Simulation summary

Compound & Symmetry & Case & Functional & Remark & E_vac − E_F [eV] \\
\hline
YScIrZn & - & film with its surfaces parallel to the (110) planes, ~10 Å thick, outermost Sc replaced by Hf & WC & - & 3.47 \\
HfNb2Si2 & P4/mbm & (101) surface, 10.8 Å film & HSE & - & 3.61 \\
Fe6ZrGe4(0001) slab & R-3m & 6.6 Å thin film & SOGGA & not the ground state & 5.03 \\
SrPt2In2 & C2/m & (010) surface, 8.8 Å film & r2SCAN+SOC & - & 3.77 \\
Y2Cu2Ga & Cmmm & (110) surface, 11.6 Å film & GGA-PBEsol & - & 3.10 \\
In2AlN3(10-10) slab & P-3m1 & 8.2 Å thin film & SG4 & - & 4.86 \\
CaLaS2(110) slab & P4/mmm & 11.5 Å thin film & GGA-PBEsol & - & 2.10 \\
TaMo(110) slab & P4mm & 4.5 Å thin film & r²SCAN & - & 4.54 \\
Zr3TiAs4(11-20) slab & P3m1 & 5.6 Å thin film & r²SCAN & - & 4.10 \\
NbNi2Sn & - & film with its surfaces parallel to the (110) planes, ~11 Å thick & BEEF-vdW & - & 4.72 \\
BaCoTe2O8(100) slab & C2/m & 4.2 Å thin film & GGA-PBEsol & - & 6.09 \\
LaZnAsN(11-20) slab & R3m & 7.9 Å thin film & mBEEF & - & 4.12 \\
Ti2AgCu3(11-20) slab & P3m1 & 5.4 Å thin film & GGA-PBEsol & - & 3.74 \\
PdNi2Zn3 & - & (110) film, about 8 Å thick, with Cu for the outermost Ni & r²SCAN & - & 4.67 \\
CrFe2Pd8(001) slab & C2/m & 11.6 Å thin film & HSE & not the ground state & 4.48 \\
Hf3Si(111) slab & Pm-3m & 12.2 Å thin film & r2SCAN+SOC & - & 4.08 \\